With HSE06 on r2SCAN+rVV10 geometries, we obtain for zinc-blende-type GaN alloyed with Ca and Si at cation fractions of 12.5% and 12.5%, respectively (relaxed lattice parameters and positions (zero stress), one Ga36Ca6Si6N48 SQS, no configurational averaging) (remark: not checked against measurements) an E − Ewz of -0.2 meV per formula unit.
Calculations on zinc-blende-type GaN alloyed with Mg and Si at cation fractions of 16.7% and 16.7%, respectively (relaxed lattice parameters and positions (zero stress), one Ga32Mg8Si8N48 SQS, no configurational averaging) with HSE06 on r2SCAN+rVV10 geometries (remark: not checked against measurements) yield an E − Ewz of 2.5 meV per formula unit.
With r2SCAN, we obtain for zinc blende Ga0.75Sc0.25N with Al on 50% of the cation sites (stress-free, one quasi-random Al24Sc12Ga12N48 cell) (remark: not checked against measurements) an E − Ewz of 75.6 meV per formula unit.
With HSE06 on r2SCAN+rVV10 geometries, we obtain for planar-constrained hexagonal h-AlN with 8.33% of the cations replaced by In (relaxed lattice parameters and positions (zero stress), one Al44In4N48 SQS, no configurational averaging) (remark: not checked against measurements) an E − Ewz of 265.7 meV per formula unit.
Calculations on Ca/Ta co-doped rocksalt AlN with 33.3% Ca and 16.7% Ta on the cation sites (relaxed lattice parameters and positions (zero stress), one Al24Ca16Ta8N48 SQS, no configurational averaging) with PBEsol (remark: the same calculation in r2SCAN+rVV10 missed its lab check) yield an E − Ewz of 12.5 meV per formula unit.
With HSE06 on r2SCAN+rVV10 geometries, we obtain for zinc blende GaN doped with 4.17% Nd on the cation sites (relaxed lattice parameters and positions (zero stress), one Ga46Nd2N48 SQS, no configurational averaging) (remark: not checked against measurements) an E − Ewz of 25.1 meV per formula unit.
Calculations on magnesium and hafnium co-doped GaN, hexagonal BN-like polymorph with planarity enforced, 16.7% and 16.7% of cation sites respectively (relaxed lattice parameters and positions (zero stress), one Ga32Mg8Hf8N48 SQS, no configurational averaging) with r2SCAN (remark: not checked against measurements) yield an E − Ewz of 240.9 meV per formula unit.
Calculations on layered hexagonal Ga0.75Sc0.25N (held flat) where O fills 12.5% of the anion sites and compensating vacancies fill 4.17% of the cation sites (relaxed lattice parameters and positions (zero stress), one Ga34Sc12N42O6 SQS, no configurational averaging) with HSE06 on r2SCAN+rVV10 geometries (remark: not checked against measurements) yield an E − Ewz of 248.3 meV per formula unit.
With HSE06 on r2SCAN+rVV10 geometries, we obtain for Mg/Nb co-doped rocksalt GaN with 33.3% Mg and 16.7% Nb on the cation sites (relaxed lattice parameters and positions (zero stress), one Ga24Mg16Nb8N48 SQS, no configurational averaging) (remark: the same calculation in r2SCAN+rVV10 missed its lab check) an E − Ewz of 276.4 meV per formula unit.
Calculations on B1-phase Al0.67Sc0.33N with Lu occupying 16.7% of cation sites (relaxed lattice parameters and positions (zero stress), one Al24Sc16Lu8N48 SQS, no configurational averaging) with LDA (remark: the same calculation in r2SCAN+rVV10 missed its lab check) yield an E − Ewz of -29.8 meV per formula unit.
With r2SCAN+rVV10, we obtain for planar-constrained hexagonal h-GaN with 25% of the cations replaced by Dy (relaxed lattice parameters and positions (zero stress), one Ga36Dy12N48 SQS, no configurational averaging) (remark: not checked against measurements) an E − Ewz of 321.5 meV per formula unit.
With r2SCAN+rVV10, we obtain for zinc blende Al0.67Sc0.33N with Ti on 6.25% of the cation sites and compensating vacancies on 2.08% of the cation sites (stress-free, one quasi-random Al28Sc16Ti3N48 cell) (remark: not checked against measurements) an E − Ewz of 124.8 meV per formula unit.